According to r2SCAN+U, inverse weberite MnGaF$_5$·2H$_2$O has a ⟨q$_{Bader}$⟩(Mn) of 1.67 e, a ⟨q$_{Bader}$⟩(Ga) of 2.22 e, a ⟨q$_{Bader}$⟩(O) of -1.26 e, a ⟨q$_{Bader}$⟩(H) of 0.64 e and a ⟨q$_{Bader}$⟩(F) of -0.79 e.

At the DFT-HSE06 level, banalsite (Al$_4$BaNa$_2$Si$_4$O$_{16}$) in Iba2 shows a theoretical minimum direct band gap of 6.65 eV and a theoretical SOC-corrected band gap of 6.65 eV.

At the DFT-r2SCAN level, tetragonal ZnAu$_6$V in P4/mmm shows an Au–Au nearest-neighbor distance of 2.87 Å, a shortest Au–Zn bond length of 2.87 Å and a shortest V–Au bond length of 2.88 Å.

According to r2SCAN+rVV10, Ta2NiS6 in C2/m has a percentage of solar radiation absorbed by an opaque slab of 67 %, a visible light transmission (VLT) through a 10 nm film of 45 %, a bandwidth of hyperbolic dispersion of 0.00 eV and an absorptive part ε$_2$ of the interband dielectric function averaged from 800 to 2500 nm of 5.1.

According to DFT-r2SCAN, tetragonal Pt$_{14}$RhV in P4/mmm has a V-3d N(E$_F$) per eV per V atom of 1.12, a Rh-4d N(E$_F$) per eV per Rh atom of 2.08 and a Pt-5d N(E$_F$) per eV per Pt atom of 1.19.

According to DFT-r2SCAN, tetragonal Zn$_5$Ir$_2$RhMg$_2$ in P4/mbm has an absorptive part ε$_2$ of the interband dielectric function averaged from 800 to 2500 nm of 30.

According to DFT-HSE06, monoclinic TaMnSr$_2$O$_6$ in C2/m has a highest Mn on-site moment magnitude within atom-centered spheres of 3.31 μ_B.

At the DFT-r2SCAN level, rhombohedral RuGaF$_6$ in R-3 shows a m*$_{DOS}$ (electrons) of 26 m_e, an effective DOS N$_c$ (T = 300 K) of 3.4e+21 cm⁻³, a gap to the next-higher conduction band in the same spin channel of 1.25 eV, an E$_{CBM}$(opposite spin) − E$_{CBM}$ of 1.00 eV, a m$_h$* of 18 m_e and a m$_{dh}$* of 27 m_e.

At the DFT-r2SCAN level, Zr2NbMoC4 in R3m shows an E$_{form}$ of -0.63 eV atom⁻¹.

According to DFT-HSE06, Mg2SiO4 in Fddd has a theoretical minimum direct band gap of 6.17 eV and a theoretical SOC-corrected band gap of 5.99 eV. In experiments on Mg2SiO4 (forsterite, Pnma), the band gap is 7.8 eV and the band gap is 8.7 eV (300 K, normal-incidence specular reflectance).

According to r2SCAN+rVV10, monoclinic CaGe$_2$Br$_6$ in C2/m has a Ge 4s electron count per atom (filled states) of 2.0, an occupied Ge 4s band centre relative to the VBM of -6.03 eV, a Ge 4p electron count per atom (filled states) of 1.6, a Br 4p electron count per atom (filled states) of 5.4 and an occupied Br 4p band centre relative to the VBM of -2.21 eV.

According to r2SCAN+U, Mg(VO)2(PO4)2 in C2/m has an electron m* (∥ b) of 4.4 m_e and an electron effective mass along a of 11 m_e.

According to DFT-r2SCAN, orthorhombic Al$_2$Pt$_5$Si in Pbam has a V$_{zz}$ at the Al nucleus of 1.96 ×10²¹ V/m², an asymmetry parameter of the electric field gradient at Al of 0.08, an abs(C$_Q$) for Al of 6.95 MHz, a max. NQR freq. (Al) of 2.08 MHz, a V$_{zz}$ at the Si nucleus of 3.59 ×10²¹ V/m² and an asymmetry parameter of the electric field gradient at Si of 0.61.

At the DFT-r2SCAN level, hexagonal Zn$_3$AuPdRhZr$_3$ in P-6 shows a ρλ product along the least favorable axis of 32.8 ×10⁻¹⁶ Ω m².

At the DFT-r2SCAN level, Sc6FeCo5 in Immm shows an atomic volume of 15.7 Å3/atom.

According to DFT-r2SCAN, monoclinic Pt$_3$TaMg$_2$Sb$_3$ in Cc has a Sb 5p electron count per atom (filled states) of 3.9 and an occupied Sb 5p band centre relative to the VBM of -4.10 eV.

At the DFT-r2SCAN level, cubic Ir$_7$Tm$_4$Ge$_6$ in Im-3m shows a plasma energy of 2.63 eV, an RMS Fermi velocity of 3.86 ×10⁵ m/s and a λ × ρ$_0$ of 29.6 ×10⁻¹⁶ Ω m².

According to DFT-r2SCAN, rhombohedral Co$_4$MnTi$_3$ in R-3m has an E$_{form}$ of -0.41 eV atom⁻¹.

According to DFT-r2SCAN, CaAlIrO6 in P-31c has a net spin moment of 0.00 Bohr magnetons per atom.

At the DFT-r2SCAN level, orthorhombic GaIrLaCa in Amm2 shows a reflectivity at 450 nm of 50 %, a reflectivity at 550 nm of 53 %, a reflectivity at 633 nm of 53 % and a reflectivity at 650 nm of 53 %.

At the r2SCAN+rVV10 level, triclinic C$_{18}$H$_{17}$NO$_4$ in P-1 shows a ⟨q$_{Bader}$⟩(C) of 0.29 e, a ⟨q$_{Bader}$⟩(H) of 0.06 e, a ⟨q$_{Bader}$⟩(O) of -1.19 e and a ⟨q$_{Bader}$⟩(N) of -1.38 e.

According to DFT-r2SCAN, tetragonal Y$_4$N$_3$ in I4/mmm has an imaginary part of the interband dielectric function at 3 eV of 5.7 and an imaginary part of the interband dielectric function at 5 eV of 5.8.

According to r2SCAN+rVV10, K6OI2Cl2 in C2/m has a theoretical minimum direct band gap of 2.03 eV and a theoretical SOC-corrected band gap of 2.03 eV.

According to DFT-r2SCAN, monoclinic GaRbP$_4$O$_{12}$ in C2/m has a shortest P–O bond length of 1.47 Å, a shortest Ga–O bond length of 1.92 Å and a shortest Rb–O bond length of 2.91 Å.